compound, space group, system, method, remark, result
La5Si3N9, "Cmce, #64", "(1 1 0) facet, outermost layer half a layer of La4N4, subsurface La, from the bulk band edges", r2SCAN, -, E_vac − E_CBM 0.32 eV
Ba2SnF8, C2/m, "(010) surface, ending in 2 F over Ba2SnF4", r2SCAN, -, surface energy σ 0.23 J m⁻²
Lu2Si2O7, C2/m, interstitial Si, HSE06, -, E(0/−2) - E_VBM 5.37 eV; E_CBM - E(0/−2) 1.16 eV
B-Nb2O5, C2/c, "(111) surface, ending in O over O and O", r2SCAN, -, theoretical energy gap at the surface 3.05 eV
Y3CuO6, P-1, V on Cu's site, r²SCAN with HSE06 band edges, further charges may be stable, E(+2/+1) - E_VBM 1.19 eV; E_CBM - E(+2/+1) 1.07 eV
monoclinic HfO2, -, O–W defect pair (O_i–W_Hf), r2SCAN, W_Hf–O_i(+2) is lower with its parts further apart, E_bind (energy cost of separating the pair) for W_Hf•• + O_i× -> (W_Hf-O_i)•• -0.22 eV
InAsS3, "Pnma, #62", H at an interstitial site (H_i), DD-RSH-CAM, -, E(+1/−1) - E_VBM 1.72 eV; E_CBM - E(+1/−1) 0.15 eV
AgMo6Te6, "C2/m, #12", -, r²SCAN+rVV10, -, E_f -0.24 eV atom⁻¹
In2GaF5, "C2/c, #15", H at an interstitial site (H_i), DD-RSH-CAM, -, E(+1/−1) - E_VBM 2.15 eV; E_CBM - E(+1/−1) 1.51 eV
Sr2GeO4, "P21/c, #14", O interstitial (O_i), r²SCAN with HSE06 band edges, -, E(−1/−2) - E_VBM 2.71 eV; E_CBM - E(−1/−2) 2.81 eV
Mo3B2, "P4/mbm, #127", "neutral B monovacancy (VB), in the boron-rich limit", r2SCAN, -, unrelaxed formation energy E_f 1.60 eV; change in total magnetic moment 0.0 Bohr magnetons
Zr2NiAl3, "R-3m, #166", "(01-12) facet, outermost layer half a layer of Zr, subsurface 2 Al and, on the other side, outermost layer half a layer of Zr, subsurface NiAl", r2SCAN, -, "surface energy averaged over both terminations 2.02 J m⁻²; average of the principal surface stresses (mean of both faces, tension positive) 1.5 N/m"
CdZnTe2, R3m, "interstitial Cd, in the growth that favours it most", r²SCAN+rVV10 with HSE06 band edges, further charges may be stable, formation energy for EF in the middle of the band gap 1.58 eV
monoclinic ZrO2, -, Sr–C defect pair (SrZr–CO), HSE06, the host may rearrange around Sr_Zr(0), E_bind (energy cost of separating the pair) for neutral pair from neutral constituents 4.75 eV
Rb2Pb4O7, "P-1, #2", "(0 0 1) facet, outermost layer 2 O, subsurface Pb2O, from the bulk band edges", r2SCAN, -, E_vac − E_CBM 3.95 eV
BN, -, "Si migration by the vacancy mechanism, zinc-blende, on B's site, paired with a vacancy of B, charge -2", RPA+ on r²SCAN's orbitals, this method missed its lab check, migration barrier in all three dimensions 3.90 eV
BaV2TeO8, "P21/c, #14", "Mo dopant on a vanadium site (Mo_V), 4e Wyckoff site, (x, y, z) = (0.49, 0.16, 0.41)", r²SCAN with HSE06 band edges, -, unpaired electron count at charge +1 0.00; unpaired electron count at charge 0 1; unpaired electron count at charge -1 0.00
V0.75Ti0.25B2, P6/mmm, random alloy, r2SCAN, -, mean nearest-neighbour V–B distance 2.31 Å; mean nearest-neighbour Ti–B distance 2.32 Å
L12 Zr3Al, -, "(1 0 0) facet, outermost layer ZrAl, subsurface 2 Zr and, on the other side, outermost layer 2 Zr, subsurface ZrAl", r2SCAN, -, "surface energy averaged over both terminations 1.79 J m⁻²; average of the principal surface stresses (mean of both faces, tension positive) 2.1 N/m"
trirutile-type Bi2MgO6, -, "(1 0 0) facet, outermost layer 3 O, subsurface Bi2Mg", r2SCAN, -, directionally averaged tensile surface stress 1.1 N/m
AgCd2InS4, "I-42m, #121", "Tm dopant on a Cd site (TmCd), growth conditions giving the lowest defect formation energy", r²SCAN+rVV10 with HSE06 band edges, -, formation energy for EF in the middle of the band gap 1.03 eV
Si2N2O, Cmc21, vacancy of O next to interstitial H, HSE06, -, E_bind (energy cost of separating the pair) for V_O× + H_i′ -> (V_O-H_i)′ 0.96 eV; E_bind (energy cost of separating the pair) for V_O′ + H_i′ -> (V_O-H_i)′′ 0.24 eV
HfSiO4, I41/amd, vacancy of O next to a vacancy of Si, r2SCAN, the host may rearrange around v_O–v_Si(-4); v_O–v_Si(-4) may not be converged; v_O–v_Si can rearrange into a lower defect; v_Si(-4) may not be converged; v_Si can rearrange into a lower defect, E_bind (energy cost of separating the pair) for V_O× + V_Si′′′′ -> (V_O-V_Si)′′′′ -0.40 eV
Ti4Fe5Al, "P4/mmm, #123", "(1 0 1) facet, outermost layer TiFe, subsurface TiFe and FeAl", r2SCAN, -, surface energy σ 3.28 J m⁻²